Calculated properties

compound  space group  system  theory  remark  result
decomposition of surface-bound CHCHCHCH(CH)O to surface-bound CHCHCHCH(C)O and hydrogen adatom on Mo(111)  -  -  rev-vdW-DF2  this method missed its lab check  activation barrier from the adsorbed reactant 0.22 eV
isolated system of one neutral chromium atom and one neutral cobalt atom  -  lowest electronic state identified  scalar-relativistic r2SCAN  -  energy of the next electron configuration found above the lowest (0.2 Å apart) 0.21 eV; energy of the next electron configuration found above the lowest (0.25 Å apart) 0.32 eV; energy of the next electron configuration found above the lowest (0.3 Å apart) 0.01 eV; energy of the next electron configuration found above the lowest (0.5 Å apart) 0.32 eV; energy of the next electron configuration found above the lowest (0.6 Å apart) 0.26 eV; energy of the next electron configuration found above the lowest (0.7 Å apart) 0.30 eV
α-cristobalite SiO2(101) surface with 4.9 single silanol groups per nm²  -  band of the O-H stretch of hydrogen-bonded OH bonded to Si (2 modes per cell) at the reacting site before the step Hf-O-H* + ZrCl4 → Hf-O-ZrCl3* + HCl (earlier: HfCl4 binds at O-H and loses Cl as HCl, then H2O replaces the grafted group's Cl with OH, releasing HCl (three times)), cell area 1.6 nm²  r2SCAN+rVV10  such values missed their lab check in r2SCAN+rVV10; rough for a hydrogen-bonded group  anharmonic wavenumber (Morse estimate) 3072 cm-1
gaseous Nb(SH)3  -  name: tris(sulfanyl)niobium  CCSD(T)//ωB97X-D3(BJ)  not checked against measurements; the neutral has a lower form  vertical ionization energy 7.79 eV; adiabatic ionization energy 7.35 eV; vertical electron affinity 1.27 eV; adiabatic electron affinity (the anion is rearranged) 3.32 eV
amorphous indium zinc oxide (In:Zn = 1:3 in atomic ratio) with interstitial hydrogen  -  per-site values, averaged  DD-PBE0  a learned potential made the glass; not checked against measurements; some of its traps are shallow in r2SCAN, and may ionise in a larger cell  energy as a hydroxyl beside two trapped electrons less that as a hydride (charge -1) -0.12 eV
wz-AlN:Be,Sn with 4.17% Be and 4.17% Sn as percentages of all cation sites  -  zero external stress, random alloy modelled by one Al44Be2Sn2N48 SQS  r2SCAN+rVV10  -  mean Born effective charge of N (perpendicular to c) -2.53 e; mean Born effective charge of N (along c) -2.69 e
amorphous InGaZnO4 quenched at 3 K/ps  -  O atom (bonded to 1 In, 1 Ga and 2 Zn; to 1 In, 1 Ga and 1 Zn without the defect; 3.87 Å from the defect) at an O vacancy (charge +2; the missing O was bonded to 2 Ga and 2 Zn; nearest metals Ga at 2.1 Å, Zn at 2.2 Å, Zn at 2.3 Å, Ga at 2.3 Å and In at 3.4 Å)  DFT (r2SCAN)  not checked against measurements; a learned potential made the glass; without the cell's charged background, about 0.2 eV higher per unit of positive charge; with the core hole its sign may differ  initial-state O 1s binding-energy shift (relative to its element's mean in the defect-free film) 0.51 eV; initial-state O 1s binding-energy shift (relative to the same atom without the defect) 0.93 eV
amorphous Al2O3 with 7.2×10¹⁴ OH/cm²  -  reaction O-H* + Mo(PhEt)2 → O-Mo(PhEt)(PhEt·H)* (Mo(PhEt)2 = bis(ethylbenzene)molybdenum) at a full inhibitor layer of acetic acid (bound by AcOH + OH* → C2H3O2* + H2O; 5.4 per nm²), less one molecule per cell,, 1.11 nm² supercell  optB88-vdW//r2SCAN+rVV10  not checked against measurements; a surface atom is drawn up, over an unknown barrier; one patch of a glass that a learned potential made; the reference layer relaxed to a lower form; the slab has a lower form  reaction energy (from the separated reactants to the adsorbed products) 0.97 eV
gaseous Mo(iPrCp)2H⁺  -  singlet, rearranged, cation of: hydridobis(isopropylcyclopentadienyl)molybdenum  ωB97X-D3(BJ)  a ground state's spin is unsure  shortest Mo-C distance 2.234 Å; shortest Mo-H distance 1.655 Å
amorphous Ga2O3  -  O atom (bonded to 3 Ga; 3.24 Å from the defect) at interstitial H (charge -1; as a hydroxyl; nearest metals Ga at 2.6 Å, Ga at 2.6 Å, Ga at 2.8 Å, Ga at 2.8 Å and Ga at 2.9 Å)  HSE06 on r2SCAN geometries  such values missed their lab check; a learned potential made the glass; metals trap two of the electrons, and in HSE06 such forms are almost never as stable as charge +1  quadrupole coupling C_Q of ¹⁷O 5.78 MHz
aqueous cleavage of the Si-O bond of Si(CH2SiH3)(OH)2-OSiH3 (a cluster model of a low-k film or a silane's monolayer) by water  -  microsolvated by 3 additional waters, in pure water, associative channel  ωB97M-V/C-PCM//B3LYP-D4  this method missed its lab check; the change with temperature is unreliable  log10 of the Eyring rate per bond in s⁻¹ (80 °C, in pure water) -4.8; log10 of the Eyring rate per bond in s⁻¹ (160 °C, in pure water) -3.4
aqueous oxidation of the Si-Si bond of SiH(OH)-SiH2 in the ring SiH(OH)(SiH2)4 (a cluster model of amorphous silicon) by H2O2  -  3 extra explicit H2O, [etchant] = 1 M, multistep oxidation, not the lowest path found  r2SCAN-D4/SMD//B3LYP-D4  this method missed its lab check  Gibbs energy barrier at 25 °C (largest rise from the reactants or any minimum reached first) 56.2 kJ/mol
bare Cu(111)  -  MoO2Cl2 adsorbed on a full inhibitor layer of pyridine (bound by pyridine → C5H4N* + ½ H2; 4.7 per nm²), 1.48 nm² cell, gas at 10 Pa  transition-state theory on rev-vdW-DF2//r2SCAN+rVV10  not checked against measurements; the adsorbed precursor is ionized, so this holds only at about one per cell; with estimated vibrations  log10 of the equilibrium fractional coverage by the intact molecule, ignoring reactions (400 °C) -5.6
gaseous In(CH2tBu)Cl2  -  name: dichloro(neopentyl)indium  ωB97X-D3(BJ)  -  In-C distance (center to ligand) 2.123 Å; In-Cl distance (center to ligand) 2.318 Å; smallest C-In-Cl angle 122 degrees; largest C-In-Cl angle 129 degrees; Cl-In-Cl angle 109 degrees
SiO2 on Si(001)  -  O atom (bonded to 2 Si at 1.61 to 1.62 Å with an angle of 131°; 3.4 Å from the defect's centre; 1.4 Å into the amorphous SiO2 from the interface) at a Si dangling bond (backed by three Si, a model of the Pb1 centre) (charge 0; spin moment 1 μB; 0.7 Å into the Si from the interface) in a stack  PBEsol ΔSCF on HSE06 geometries  atoms' shifts narrowly missed their lab check; one small model of the interface; the mean of any spin-split line  core-level O 1s binding-energy shift (relative to the same atom without the defect) -0.04 eV
Ta-substituted 2H-MoS2 (P63/mmc, 2% of Mo replaced, N_Ta = 3.7×10²⁰ cm⁻³)  -  neutral dopants periodically arranged in the layered bulk, cell fixed to the undoped r2SCAN+rVV10 one, spin-orbit interaction omitted  TASK on r2SCAN+rVV10 geometries  not checked against measurements  band velocity relative to the undoped band's (corrected for the array's band folding, at the Fermi surface) 0.98; spectral weight kept by the unfolded band (at the Fermi surface) 86 %; share of the band on Ta (at the Fermi surface) 3.1 %; share of the band on the replaced atom before doping (at the Fermi surface) 1.4 %
Ti(cyclo[CCHCHCHCH]) adsorbed on Si-terminated C54-TiSi2(111)  -  -  rev-vdW-DF2  -  net Bader charge on the adsorbate 0.05 e; work function change on adsorption (one adsorbate per 1.36 nm²) -0.31 eV; highest harmonic wavenumber of the adsorbate 3145 cm-1
amorphous SiCN:H dielectric whose H atomic fraction is 39% (represented by Si36N22C28H54)  -  reaction Si-C + HBr → Si-Br + H-C of one molecule with one Si-C bond, single typical site: bond length 1.89 Å, Si under attack with 3 N and 1 C neighbors, departing C with 2 H and 2 Si neighbors and angles to the bond of 107°, 110° and 115°  r2SCAN+rVV10  the glass is a bond-switching model; the molecule splits at another bond first  zero-point correction to the reaction energy (from the free gas and the empty glass) 0.19 eV
AlHf2  I4/mcm  structure optimized with r2SCAN  PBEsol + Boltzmann transport with a constant mean free path  the same calculation in r2SCAN missed its lab check; so anisotropic that a polycrystal's value can lie far from the mean  ordinary weak-field Hall coefficient at 295 K (negative if electron-like) (field along a) 0.521 ×10⁻¹⁰ m³/C; ordinary weak-field Hall coefficient at 295 K (negative if electron-like) (field along c) 5.66 ×10⁻¹⁰ m³/C; ordinary weak-field Hall coefficient at 295 K (negative if electron-like) (averaged over directions) 2.23 ×10⁻¹⁰ m³/C
the gas-phase dissociative electron attachment e⁻ + MoO2(NH2) → MoO2⁻ + NH2  -  -  r2SCAN-D4//ωB97X-D3(BJ)  not checked against measurements  thermochemical threshold energy at 0 K 2.15 eV
Sn(NMe2)4 adsorbed on TiN(111), with a full layer of O in the places of the next N  -  intact molecule, surface coverage 1.08 nm^-2  r2SCAN+rVV10  an idealized termination; a bond of the surface opens  deformation energy of the surface 1.75 eV; deformation energy of the adsorbate 0.75 eV; interaction energy of the deformed adsorbate and surface -4.20 eV; nonlocal dispersion term of the adsorption energy -0.77 eV
(001)-oriented anatase TiO2 after surface hydroxylation (4.7 × 10¹⁴ terminal OH groups/cm²)  -  Ti atom (in Cl2Ti; bonded to 2 Cl, and to 2 O of the surface) of the adsorbed product of the step O-H* + O-TiCl3* → (O)2TiCl2* + HCl (earlier: TiCl4 binds at O-H and loses Cl as HCl), adsorbed at a surface density of 0.78 × 10¹⁴ per cm²  r2SCAN on r2SCAN+rVV10 geometries  the real surface's full reconstruction is left out; the product may have lower forms  Bader charge of Ti (ground state) 2.13 e; Bader charge of Ti (with the core hole, counting its charge) 1.91 e; adsorbate's gain of Bader electrons with the core hole (which overstates the charge transfer) 0.68
aqueous complexation reaction [VOF(H2O)4]⁺ + F⁻ = [VOF2(H2O)3]⁰ + H2O  -  -  ωB97M-V/SMD//B3LYP-D4 with 12 explicit outer waters  this method missed its lab check; the method's mean absolute error on like measurements is 1.8 log units  log10 of the binding constant at 25 °C 2.7; standard Gibbs energy of reaction at 25 °C -15.4 kJ/mol
H transfer to the surface, BH2OC(CF3)(CHC(CF3)(O))* → BHOC(CF3)(CHC(CF3)(O))* + H*, on Ir(211)  -  -  rev-vdW-DF2  this method missed its lab check; a bond is so stretched that an adsorbate may be little more than its pieces; the barrier may be far too high, as the path may not begin at the reactant's lowest pose  activation barrier from the adsorbed reactant 0.44 eV